DFT results

| formula | symmetry | case | theory | remark | result |
|---|---|---|---|---|---|
| LuNi₃Si₂ | P6/mmm | - | r2SCAN+rVV10 | - | density of states N(E) averaged over approximately EF ± 0.2 eV 0.611 states/eV per atom |
| Mg₂Cu₂Ga₃ | C2/m | - | PBEsol | - | density of states N(E) averaged over approximately EF ± 0.2 eV 0.270 states/eV per atom |
| Bi₃Sb₂S₂ | C2/m | - | LDA | - | density of states N(E) averaged over approximately EF ± 0.2 eV 0.323 states/eV per atom |
| La₂PdNiPb₂ | P6̄m2 | - | r2SCAN | - | density of states N(E) averaged over approximately EF ± 0.2 eV 0.713 states/eV per atom |
| Rh5Ge | C2/m | +1.5% biaxial strain in the (001) plane | PBEsol | - | density of states N(E) averaged over approximately EF ± 0.2 eV 1.206 states/eV per atom; E_strained − E_unstrained 8.677 meV atom⁻¹; average in-plane normal stress (+ tensile, − compressive) 6.720 GPa |
| Ca₂Ni₃P | R3̄m | - | LDA | - | density of states N(E) averaged over approximately EF ± 0.2 eV 0.539 states/eV per atom |
| Ni₂PdIn₂ | P3m1 | - | r2SCAN+rVV10 | - | density of states N(E) averaged over approximately EF ± 0.2 eV 0.525 states/eV per atom |
| ScRhSnAl₄ | P4/mmm | -1% biaxial strain parallel to (100) | r2SCAN+SOC | - | density of states N(E) averaged over approximately EF ± 0.2 eV 0.296 states/eV per atom |
| SrY₄Se₅ | R3̄m | - | PBEsol | - | density of states N(E) averaged over approximately EF ± 0.2 eV 0.387 states/eV per atom |
| AuZn5Ga4 | R-3m | - | HSE12s | - | density of states N(E) averaged over approximately EF ± 0.2 eV 0.249 states/eV per atom |
| YCuC | P4₂/mmc | - | PBEsol+SOC | - | density of states N(E) averaged over approximately EF ± 0.2 eV 0.303 states/eV per atom |
| Pd₃TeSSe₄ | P3m1 | - | HSE06+D3(BJ) | - | density of states N(E) averaged over approximately EF ± 0.2 eV 0.309 states/eV per atom |
| Hf₂Mn | I4/mmm | lattice parameters set to Ta₂Mn values | LDA (VWN) | - | density of states N(E) averaged over approximately EF ± 0.2 eV 1.249 states/eV per atom; Fermi-surface average of vF 2.814 10⁵ m/s |
| MnAg₂Sn | Fm3̄m | - | PBEsol | - | density of states N(E) averaged over approximately EF ± 0.2 eV 0.338 states/eV per atom; Fermi-surface average of vF 7.034 10⁵ m/s; spin polarisation in the vicinity of the Fermi level -36.02 %; single-crystal elastic constant C11 90.49 GPa; single-crystal elastic constant C12 100.1 GPa; single-crystal elastic constant C44 48.86 GPa |
| W₂C (ditungsten carbide) | P3̄1m | +0.8% [0001] uniaxial strain | HSE06 | - | density of states N(E) averaged over approximately EF ± 0.2 eV 0.439 states/eV per atom |
| BaCd2Pd | Cmcm | - | r2SCAN | doubtful: the k-mesh, or the interpolation on it, may be too coarse | density of states N(E) averaged over approximately EF ± 0.2 eV 0.471 states/eV per atom |
| PtGe (platinum monogermanide) | P6₃/mmc | - | r2SCAN | - | density of states N(E) averaged over approximately EF ± 0.2 eV 0.410 states/eV per atom |
| Cr₂Ir | Cmcm | +3% biaxial strain parallel to (001) | r2SCAN | doubtful: the average over energy may be far from the value at the Fermi level itself, and can even change the other way | density of states N(E) averaged over approximately EF ± 0.2 eV 1.082 states/eV per atom |
| Na2TaBr6 | Fm-3m | - | r2SCAN | - | density of states N(E) averaged over approximately EF ± 0.2 eV 0.889 states/eV per atom |
| CrRu6Sn | P4/mmm | - | r2SCAN | - | density of states N(E) averaged over approximately EF ± 0.2 eV 1.266 states/eV per atom |
| W2MoO6 | P-31m | - | PBEsol | doubtful: the average over energy may be far from the value at the Fermi level itself, and can even change the other way | density of states N(E) averaged over approximately EF ± 0.2 eV 0.428 states/eV per atom |
| YbSb₂O₄I | P4/mmm | - | optPBE-vdW | - | density of states N(E) averaged over approximately EF ± 0.2 eV 0.430 states/eV per atom |
| Ag3Cu5 | P2/m | +1.5% biaxial strain in the (001) plane | HSE06 | doubtful: the k-mesh, or the interpolation on it, may be too coarse | density of states N(E) averaged over approximately EF ± 0.2 eV 0.216 states/eV per atom |
| Sc₄AlInSi₄ | P4/m | applied [110]–[001] shear of +6.75% | LDA | - | density of states N(E) averaged over approximately EF ± 0.2 eV 0.391 states/eV per atom |